r²SCAN gives Ba6Mg5In (Immm) an unscreened Drude plasma energy of 2.81 eV, a minimum unscreened plasma energy over polarizations of 2.51 eV, a lowest plasmon energy of 8.51 eV, a plasmonic figure of merit −ε′/ε″ at 633 nm of 0.24, a solar absorptance of an opaque sample of 41 % and a fraction of daylight transmitted by a 10-nm-thick film of 37 %.
r²SCAN predicts that Sr2AlGe (Amm2) has an unscreened Drude plasma energy of 2.15 eV, a minimum unscreened plasma energy over polarizations of 0.90 eV, a lowest plasmon energy of 11.48 eV, an interband absorption edge of 0.38 eV, a solar absorptance of an opaque sample of 57 % and a fraction of daylight transmitted by a 10-nm-thick film of 34 %.